Computed values

1. the aqueous cleavage of the Si-N bond of Si(NHSiH3)2F-NHSiH3 (a cluster model of silicon nitride) by water (helped by NH4⁺), 3 further explicit waters, etchant at 1 mol/L, an alternative to the lowest path found, associative path: PBE0-D3(BJ)/SMD//B3LYP-D4 (remark: this method missed its lab check; ωB97M-V's Si-N barriers are far below those from measured etch rates) overall free-energy barrier ΔG‡ (25 °C, largest climb from the reactants or any earlier minimum) 68.4 kJ/mol
2. 3C-SiC (F-43m) with Sn on 3.7% of the C sites (1.8×10²¹ cm⁻³), periodic array of neutral dopants, at the undoped r2SCAN lattice, no spin-orbit coupling: HSE06 on r2SCAN geometries (remark: not checked against measurements; the valence band edge is ill-defined) shift of the lowest VBM sublevel (doped − undoped) -0.294 eV, weight of the lowest split VBM level in the spectral function 74 %, doping-induced shift of the second-lowest VBM-derived level 1.535 eV, spectral weight of the second-lowest VBM-derived level 19 %
3. Y_Mo in free-standing monolayer 2H-MoSe₂: r2SCAN+rVV10 (remark: such values missed their lab check) transition level ε(+1/0) measured from the VBM -0.21 eV, donor ionization energy (+1/0) 1.78 eV, Fermi-level position of the +1/0 charge-state transition, with the vacuum level as zero -5.79 eV, acceptor ionization energy (0/-1) 0.75 eV, transition level ε(0/-1) measured down from the CBM 0.82 eV, Fermi-level position of the 0/-1 charge-state transition, with the vacuum level as zero -4.83 eV
4. aqueous-phase hydrolysis of the Si-Ge linkage by water in the SiHF₂-GeH₃ cluster representing SiGe, neat H₂O, associative path, 3 added explicit H₂O: ωB97M-V/C-PCM//B3LYP-D4 (remark: this method missed its lab check; the change with temperature is unreliable; ωB97M-V's barriers for Ge and SiGe are far above those from measured etch rates) lg(k/s⁻¹) per bond from Eyring theory in pure H2O at 80 °C 1.1, lg(k/s⁻¹) per bond from Eyring theory in pure H2O at 160 °C 2.0
5. two-atom system of uncharged Zr and Pt in free space, state: lowest found, ratio: interaction energy / unscreened nuclear repulsion energy: scalar-relativistic r2SCAN (remark: not checked against measurements; r2SCAN's free Zr atom has a configuration that isn't the lowest in CCSD(T); lacks spin-orbit coupling, which matters here) screening function φ(1.1 Å) 0.00355, screening function φ(1.2 Å) 0.00236, screening function φ(1.3 Å) 0.00155, screening function φ(1.4 Å) 0.000975, screening function φ(1.5 Å) 0.000569, screening function φ(1.6 Å) 0.000286
6. two-atom system of uncharged Zr and Os in free space, state: lowest found, ratio: interaction energy / unscreened nuclear repulsion energy: scalar-relativistic r2SCAN (remark: not checked against measurements) screening function φ(0.35 Å) 0.0818, screening function φ(0.4 Å) 0.0642, screening function φ(0.45 Å) 0.0506, screening function φ(0.5 Å) 0.0397, screening function φ(0.6 Å) 0.0253, screening function φ(0.7 Å) 0.0169
7. Ru(CO)₅ (g) + 5 N₂O (g) = Ru (s) + 5 CO₂ (g) + 5 N₂ (g): RPBE//rev-vdW-DF2 (remark: this method missed its lab check, putting depositions too far uphill) reaction energy without zero-point or thermal corrections -14.10 eV, reaction free energy at 200 °C with each gas at 1 bar -16.60 eV, reaction free energy at 300 °C with each gas at 1 bar -17.08 eV, reaction free energy at 400 °C with each gas at 1 bar -17.57 eV
8. all-amorphous HfO₂-on-In₂O₃ stack, mean line of the regular O atoms inside the amorphous HfO2 in a stack: r2SCAN ΔSCF on HSE06 geometries (remark: one small model of the interface; includes this model's interface dipole) O 1s BE vs. amorphous In₂O₃ VBM (calibrated to one measured line) 528.35 eV
9. hexafluoroacetylacetone (enol) adsorbed on Ge(100)-(2×1), with one H on each dimer atom, adsorbed as the whole molecule, 0.78 per square nanometre: HSE06-D3//r2SCAN+rVV10 (remark: not checked against measurements) electronic adsorption energy ΔE_ads, exothermic negative -0.40 eV
10. ferroelectric LiNbO3 (space group R3c), Y on Nb's site, in the growth that favours it most, with chemical potentials relative to the elements of -8.67 eV for Y and -7.72 eV for Nb: r2SCAN with HSE06 band edges (remark: not checked against measurements) formation energy in the +4 charge state with the Fermi level at the valence band maximum -0.29 eV, formation energy in the +3 charge state with the Fermi level at the valence band maximum 1.15 eV, formation energy in the +2 charge state with the Fermi level at the valence band maximum 1.85 eV, formation energy in the +1 charge state with the Fermi level at the valence band maximum 3.39 eV, formation energy in the 0 charge state with the Fermi level at the valence band maximum 4.96 eV, formation energy in the -2 charge state with the Fermi level at the valence band maximum 7.09 eV
11. model 4 of the polar SiO₂/4H-SiC interfaces, C dangling bond (backed by three C, a C on a Si site of the top layer) with added OH (charge 0; 0.2 Å into the amorphous SiO2 from the interface at the Si face (0001) of 4H-SiC; nearest its centre are O at 0.5 Å, H at 0.9 Å and C at 1.1 Å) in a stack: PBEsol on HSE06 geometries (remark: atoms' shifts narrowly missed their lab check; one small model of the interface) defect-induced initial-state O 1s core-level shift for one atom 3.0 Å from the defect center 0.04 eV, defect-induced initial-state Si 2p core-level shift for one atom 3.0 Å from the defect center 0.01 eV, defect-induced initial-state Si 2p core-level shift for one atom 3.1 Å from the defect center 0.03 eV, defect-induced initial-state O 1s core-level shift for one atom 3.1 Å from the defect center 0.07 eV, defect-induced initial-state O 1s core-level shift for one atom 3.2 Å from the defect center -0.02 eV, mean initial-state Si 2p core-level shift (CLS) in binding energy due to the defect for 2 atoms at 3.3 Å from its centre -0.02 eV
12. decomposition of adsorbed CH₃NH to adsorbed CH₂NH and adsorbed H on silicon-terminated TiSi(210) (indexed with b < c < a): rev-vdW-DF2 (remark: this method missed its lab check) ETS − EIS, with the adsorbed reactant as initial state 0.93 eV
13. NbNiSi (space group Pnma), r²SCAN geometry, b < a < c setting: HSE06 + Boltzmann transport with a constant relaxation time (remark: the same calculation in r2SCAN missed its lab check on Hall coefficients for a constant mean free path; a component's sign depends on the scattering that is assumed) low-field Hall coefficient R0 for H ∥ a at T = 295 K -8.37 ×10⁻¹⁰ m³/C, ordinary Hall coefficient R0 at 295 K in a weak field parallel to b (negative for electron-like carriers) -2.12 ×10⁻¹⁰ m³/C, low-field ordinary Hall coeff. (295 K, B ∥ c, n-type negative) -6.13 ×10⁻¹⁰ m³/C, directionally averaged low-field Hall coefficient R0 at T = 295 K -5.54 ×10⁻¹⁰ m³/C
14. amorphous InGaZnO₄ cooled from the melt at 3 K/ps, O atom (bonded to 1 In, 1 Ga and 1 Zn; 3.91 Å from the defect) (the higher in coupling of 2 such) at an O vacancy (charge +2; the missing O was bonded to 2 In and 1 Zn; nearest metals In at 2.2 Å, Zn at 2.5 Å, Ga at 2.9 Å, In at 3.4 Å and Zn at 3.5 Å): LAK on r2SCAN geometries (remark: such values missed their lab check; a learned potential made the glass) ¹⁷O C_Q 4.58 MHz
15. pristine NiAl(110), surface Ni atom (bonded to 6 Al and 4 Ni, and to Al of the adsorbate; 0.2 Å below the adsorbate-free surface's top heavy atom) beside intact adsorbed AlMeCl2, surface coverage 1.08 nm⁻²: r2SCAN ΔSCF on r2SCAN+rVV10 geometries (remark: its lab check passed, but had no case like this) Ni 2p3/2 binding energy (referenced to the Fermi level, calibrated to one measured line) 853.19 eV, nickel 2p3/2 core-electron binding energy shift (ΔCEBE) from the same level in the substrate 0.32 eV, initial-state term of ΔEB(Ni 2p3/2) relative to the substrate line 0.26 eV, final-state term of ΔEB(Ni 2p3/2) relative to the substrate peak 0.06 eV
16. the gas-phase ion-pair formation e⁻ + Ni(CO)2(PH3) → Ni(CO)2⁻ + PH3⁺ + e⁻: ωB97M-V//ωB97X-D3(BJ) (remark: not checked against measurements; the double hybrid and the other functionals disagree) thermochemical onset at 0 K 10.46 eV
17. SiHCl* → SiCl* + H* on Mo(321): rev-vdW-DF2 (remark: not checked against measurements) ΔE_rxn (species adsorbed separately) -0.51 eV
18. isolated neutral Mo–Mo atom pair, lowest-energy state found, separate α and β spatial orbitals: scalar-relativistic r2SCAN total spin squared ⟨S²⟩ at an interatomic distance of 1.3 Å 0.42, total spin squared ⟨S²⟩ at an interatomic distance of 1.4 Å 0.40, total spin squared ⟨S²⟩ at an interatomic distance of 1.5 Å 0.34, total spin squared ⟨S²⟩ at an interatomic distance of 1.6 Å 0.26, total spin squared ⟨S²⟩ at an interatomic distance of 1.8 Å 0.75, total spin squared ⟨S²⟩ at an interatomic distance of 2 Å 2.05
19. gaseous CrI2⁻, sextet, anion of: chromium diiodide: ωB97X-D3(BJ) energy of zero-point vibrations 0.032 eV
20. SnP (space group I4mm), averaged over orientations, single crystal with fully diffuse surfaces: r2SCAN + a Boltzmann size-effect model (remark: not checked against measurements; its bulk resistivity comes from a calculation that missed its lab check) line resistivity at 295 K (5 nm CD, aspect ratio 1) 96.6 μΩ·cm, line resistivity at 295 K (10 nm CD, aspect ratio 1) 58.1 μΩ·cm, line resistivity at 295 K (20 nm CD, aspect ratio 1) 38.7 μΩ·cm, line resistivity at 295 K (50 nm CD, aspect ratio 1) 27.5 μΩ·cm
21. Cu(111) (clean surface), 1-hexyne adsorbed, supercell area of 0.88 nm²: transition-state theory on optB88-vdW//r2SCAN+rVV10 (remark: not checked against measurements) Ea(molecular desorption, 250 °C) in the Arrhenius rate law 1.45 eV, log10 of the rate coefficient for molecular desorption in s⁻¹ at 150 °C 1.6, log10 of the rate coefficient for molecular desorption in s⁻¹ at 250 °C 5.0, log10 of the rate coefficient for molecular desorption in s⁻¹ at 350 °C 7.2, log10 of the rate coefficient for molecular desorption in s⁻¹ at 450 °C 8.8
22. monoclinic HfO2 (space group P21/c), interstitial B, net spin 1 μB at charge +2 and 0 μB at charge +1, in a metastable form at charge +1: DFT-HSE06 (remark: one charge is never the lowest (negative U); the host also self-traps holes; such barriers missed their lab check, and real ones can be far lower) height of the crossing point above the initial-state minimum in the configuration coordinate diagram, hole capture at q = +1 0.83 eV, Marcus barrier for hole capture in charge state +1 0.79 eV
23. KNbO₃ (perovskite), film orientation: (001), biaxial strain: -1%, SG: P4mm, axes: pseudocubic, a ≤ b: DFT (LDA) (remark: the same calculation in r2SCAN+rVV10 missed its lab check; functionals give different space groups; the cell is polar, so this may be a frozen ferroelectric's response; r2SCAN+rVV10 missed a lab check of how strain shifts anatase's soft mode) soft-mode frequency along the a axis 40 1/cm, soft-mode frequency along the b axis 40 1/cm, polar soft-mode frequency ωSM along c 261 1/cm, soft-mode fraction of the ionic dielectric constant along a 0.99, fraction of the b-axis ionic permittivity due to the soft mode 0.99, soft-mode dielectric strength normalised to the sum over all polar phonons (E ∥ c) 0.76
24. H-passivated Si(111) (initially one H per top-layer Si) with HF added at a coverage of 3.5 nm⁻², recoil ejection of SiF3 from the surface, whole SiF₃ group kicked along the outward surface normal, 1 Si–Si bond to the surface, group's Si atom 0.93 Å below the topmost atom, 1.15 nm² cell, 0 K: HSE06 on r2SCAN geometries (remark: the same calculation in r2SCAN missed its lab check on differences between elements' cohesive energies) single-point removal energy of neutral SiF₃ with no geometry optimization 3.15 eV